First-principles data

Within r²SCAN, an In atom (with a share of the trapped electrons; neighbours O at 2.06, 2.10, 2.24 and 2.32 Å; nearest metal In at 2.66 Å; 5.21 Å from the defect) at interstitial H (charge -1; as a hydroxyl; nearest metals In at 2.5 Å, In at 2.5 Å, In at 2.8 Å, In at 3.0 Å and In at 3.3 Å) in amorphous In-Ga-O with In:Ga = 3:1 (remark: not checked against measurements; a learned potential made the glass; it may ionize in a larger cell; metals trap two of the electrons, and in HSE06 such forms are almost never as stable as charge +1; includes a lasting rearrangement of the glass; without the cell's charged background, about 0.2 eV higher per unit of positive charge; with the core hole its sign may differ) is found to have an initial-state In 1s binding-energy shift (relative to its element's mean in the defect-free film) of 0.15 eV and an initial-state In 1s binding-energy shift (relative to the same atom without the defect) of -0.15 eV.
the elementary step cyclo[CH(SiCl3)CHCHCHCH]* → C5H5* + SiCl3* on HfSi(210) (Si termination, cell axes b < c < a) was studied in harmonic transition-state theory on optB88-vdW//rev-vdW-DF2 (remark: the same calculation in rev-vdW-DF2 missed its lab check on barriers), where its log10 of the forward rate constant in s⁻¹ (200 °C) equals 7.6, its log10 of the forward rate constant in s⁻¹ (300 °C) equals 8.5, its log10 of the forward rate constant in s⁻¹ (400 °C) equals 9.1, its log10 of the backward rate constant in s⁻¹ (300 °C, per site at unit coverages) equals -9.3 and its log10 of the reaction probability per collision from the gas (300 °C) equals 0.0.
Within r2SCAN+rVV10, the polar Pca2₁ phase of HfO2 with 6.25 cat.% Ba and 6.25 cat.% Mo (unstressed, a single quasi-random Hf28Ba2Mo2O64 supercell, uniform P reversal in which polar and spacer layers trade places) (remark: this method missed its lab check; real films switch at far lower fields) is found to have an intrinsic coercive field from the path's steepest slope (forward) of 4.7 MV/cm and an intrinsic coercive field from the path's steepest slope (backward) of 8.9 MV/cm.
An O atom (in C3H11AlNO3; bonded to O and Al; accepting an H bond from O) of the adsorbed product of the step O-AlH2(NMe3)* + O3 → O-AlH(NMe3)(OOOH)* (earlier: AlH3(NMe3) binds at O-H and loses H as H2) on α-cristobalite SiO2 (101) with silanol number α_OH = 4.9 nm⁻² (single silanols) (adsorption density 0.61 nm⁻²) was studied in r2SCAN on r2SCAN+rVV10 geometries (remark: the product may have lower forms; less sure, as electrons probably drifted into a level that the hole pulls down), where its Bader charge of O (with the core hole, counting its charge) equals -0.41 e and its adsorbate's gain of Bader electrons with the core hole (which overstates the charge transfer) equals 0.12.
The ligand transfer F* + HBr → Br* + HF, which hands Br to a top Zr atom (originally bonded to 6 F) on β-ZrF4 (100) facet (in-plane supercell area: 1.54 nm2) was studied in HSE06-D3(BJ)//r2SCAN+rVV10 (remark: r2SCAN+rVV10 missed its lab check on barriers; a barrierless path may exist; a more strongly bound state lies off this path), where its overall barrier (largest rise from any state to a later one, desorption included) equals 0.70 eV.
a substrate-free ultrathin film of anatase-type TiO2 (parent space group I41/amd, (101) orientation, 6 cation layers) ((2×1) slab cell, clean, 2 Sc-for-Ti substitution and 1 V_O per 39 Å² surface unit cell, dopants in the surface cation plane) was studied in r2SCAN on r2SCAN+rVV10 geometries (remark: the same calculation in r2SCAN+rVV10 missed its lab check), where its segregation energy from the film's middle (negative if favorable) equals 0.008 eV per Sc.
Within CCSD(T)//ωB97X-D3(BJ), the gas-phase ion-pair formation e⁻ + c-C4H3F5 → C4H3F4⁺ (SMILES F[C]1CC(F)C1(F)F) + F⁻ + e⁻ (parent molecule: 1,1,2,2,3-pentafluorocyclobutane) (remark: not checked against measurements) is found to have a thermochemical threshold energy at 0 K of 10.33 eV.
Within r²SCAN, a Ga atom (neighbours O at 1.83, 1.90 and 1.95 Å; H at 1.54 Å; nearest metal Ga at 2.71 Å; 1.54 Å from the defect) at interstitial H (charge -1; as H on metal; nearest metals Ga at 1.5 Å, Ga at 2.7 Å, Ga at 2.8 Å, Ga at 3.2 Å and Zn at 3.3 Å) in amorphous InGaZnO4 of low density (5.53 g/cm³) (remark: not checked against measurements; a learned potential made the glass; usually not the lowest form at this charge; includes a lasting rearrangement of the glass; without the cell's charged background, about 0.2 eV higher per unit of positive charge; with the core hole its sign may differ) is found to have an initial-state Ga 1s binding-energy shift (relative to its element's mean in the defect-free film) of 0.29 eV and an initial-state Ga 1s binding-energy shift (relative to the same atom without the defect) of -0.25 eV.
Within r²SCAN, an interstitial Br atom (Br(i)) in molybdenum mononitride (MoN) (Pnma, no. 62) (host N forced off its site and replaced there by Br, exposed to 1 bar HBr + 1 bar H2, compound formation suppressed) (remark: not checked against measurements; the defect's cell may have distorted, which slightly raises its energy; the small cell strains the interstitial, raising its energy) is found to have a log10 of the solubility in Br atoms per host atom (100 °C) of -120.7, a log10 of the solubility in Br atoms per host atom (400 °C) of -69.4 and a log10 of the solubility in Br atoms per host atom (800 °C) of -45.5.
the aqueous-phase H2O + SiH3-SiH3 step cleaving the Si-Si bond (cluster representation of silicon) (4 additional explicit water molecules, pure water, associative mechanism) was studied in ωB97M-V/SMD//B3LYP-D4 (remark: this method missed its lab check; in ωB97M-V/SMD it lies below a neighboring minimum, so is no barrier from that side), where its Gibbs energy of the first transition state relative to the separated reactants (Si-O forms and 2 H transfers, 25 °C) equals 115.4 kJ/mol.
Within RPBE//rev-vdW-DF2, adsorbed N2O on Mo(110) with preadsorbed Cl at 8.9 atoms/nm² (periodic surface cell of 1.12 square nanometres) (remark: a rough estimate, and no saddle) is found to have an energy to press the molecule through the layer, relative to the gas of 1.31 eV.
gas-phase electron-impact dissociative ionization of Pt(CO)2·THF to neutral Pt(CO)2 + THF⁺, with 2 electrons outgoing (thf: tetrahydrofuran) was studied in ωB97M-V//ωB97X-D3(BJ) (remark: not checked against measurements), where its thermochemical threshold energy at 0 K equals 9.50 eV.
The band of the antisymmetric N-H stretch of hydrogen-bonded NH2 bonded to Si (one mode per cell) at the reacting site after the step N-H* + SiMe3(NMe2) → N-SiMe3* + HNMe2 on β-Si3N4(10-10) with 4.5 NH2 and 4.5 NH per nm² (1.3 nm² cell) was studied in GGA-PBEsol (remark: the product may have lower forms), where its mean length of the stretching bonds equals 1.026 Å.
Within TASK, O_i close to the Ge(001)–HfO2 boundary (0.5 Å into the Ge from interface 1, the upper (001) face of Ge against HfO2, bonded to 2 Ge at charge +2, bonded to 1 Ge + 1 Hf at charge -2) (remark: one site in one model; one charge is only metastable; includes a wider rearrangement of the stack; the defect moves or rebonds away from this site; not converged with the cell's size; its depth differs with its charge; the same calculation in HSE06 missed its lab check) is found to have a transition level above valence band of Ge (0/-1) of 1.19 eV.
the hmds⁻ + GaCl2 channel of dissociative electron attachment to gaseous GaCl2(hmds) (hmds: bis(trimethylsilyl)amido) was studied in r2SCAN-D4//ωB97X-D3(BJ) (remark: not checked against measurements), where its thermochemical threshold energy at 0 K equals 1.25 eV.
Within HISS, an O vacancy complexed with an Al-for-Hf substitution (V(O)–Al(Hf)) in monoclinic hafnium(IV) oxide (O site surrounded by 3 Hf atoms averaging 2.08 Å away, m_tot(q = +2) = 1 μB, m_tot(q = +1) = 0 μB, q = +1 not in its ground-state configuration) is found to have a mass-weighted displacement ΔQ between the charge states (+2/+1) of 5.15 amu^½ Å and a largest displacement of an atom between the charge states (+2/+1) of 0.50 Å.
Within HSE, an arsenic vacancy with F added, close to the interface between Al2O3 and Ga-terminated GaAs(001) (1.7 Å into the GaAs from interface 1, its upper cation-terminated (001) face against Al2O3) (remark: one site in one model; a metastable level; includes a wider rearrangement of the stack; its depth differs with its charge; this method missed its lab check) is found to have a transition level above valence band of GaAs (-1/-2) of 0.60 eV.
A Zn atom (bonded to 4 O; 3.49 Å from the defect) at interstitial H (charge -1; as H on metal; nearest metals Zn at 1.6 Å, Zn at 1.7 Å, Zn at 3.1 Å, Zn at 3.5 Å and Ga at 3.5 Å) in amorphous Ga-Zn-O with Ga:Zn = 1:5 was studied in r²SCAN (remark: such values missed their lab check; a learned potential made the glass; usually not the lowest form at this charge; includes a lasting rearrangement of the glass; the sign means little, as η is near 1), where its quadrupole coupling C_Q of ⁶⁷Zn equals 8.4 MHz and its field-gradient asymmetry η equals 0.98.
Within LAK ΔSCF on r2SCAN geometries, an In atom (with a share of the trapped electrons; neighbours O at 2.17, 2.21, 2.24, 2.32 and 2.33 Å; nearest metal Ga at 2.66 Å; 1.94 Å from the defect) at an O vacancy holding one H (charge -1; as H on metal; the missing O was bonded to 1 In and 2 Ga; nearest metals Ga at 1.7 Å, In at 1.9 Å, Ga at 2.1 Å, Ga at 3.1 Å and Ga at 3.6 Å) in amorphous In-Ga-O with In:Ga = 1:5 (remark: not checked against measurements; a learned potential made the glass; metals trap two of the electrons, and in HSE06 such forms are almost never as stable as charge +1; without the cell's charged background, about 0.2 eV higher per unit of positive charge) is found to have a core-level In 3d binding-energy shift (relative to its element's mean in the defect-free film) of -0.39 eV.
the Rh monomer at an A step (square microfacet) on Hf(0001) was studied in RPBE (remark: the slab's magnetism may be an artefact), where its energy at the step's foot relative to the terrace equals -0.590 eV.
An O atom (bonded to 3 In at 2.09 to 2.16 Å) in amorphous In-Ga-Zn oxide (In:Ga:Zn = 3:2:1) (defect-free, quenched sample 4) was studied in r2SCAN with semicore states (remark: such values missed their lab check; a learned potential made the glass), where its quadrupole coupling C_Q of ¹⁷O equals 3.09 MHz.
A Zn atom (bonded to 4 O; 2.47 Å from the defect) at interstitial H (charge +1; as a hydroxyl; nearest metals Zn at 2.4 Å, Zn at 2.5 Å, Zn at 2.6 Å, Zn at 3.2 Å and Zn at 3.2 Å) in amorphous Ga-Zn-O with Ga:Zn = 1:2 was studied in r²SCAN (remark: such values missed their lab check; a learned potential made the glass), where its quadrupole coupling C_Q of ⁶⁷Zn equals -10.9 MHz and its field-gradient asymmetry η equals 0.76.
Within RPBE//rev-vdW-DF2, the reaction Rh(acac)(cod)* + O* → Rh(cyclo[CH2CH2CHCHCH2CHCHCH])(acac)* + OH* on Rh(100) (acac: acetylacetonate, cod: 1,5-cyclooctadiene) is found to have an activation barrier from the separately adsorbed reactants of 1.21 eV.
gaseous SbCl2(NEt2) (name: dichloro(diethylamido)antimony) was studied in ωB97M-V//ωB97X-D3(BJ), where its N 2p share of the orbital emptied by vertical ionization equals 69 %, its C 2p share of the orbital emptied by vertical ionization equals 11 %, its H 1s share of the orbital emptied by vertical ionization equals 8 %, its Cl 3p share of the orbital emptied by vertical ionization equals 6 % and its root-mean-square radius of the orbital emptied by vertical ionization equals 1.7 Å.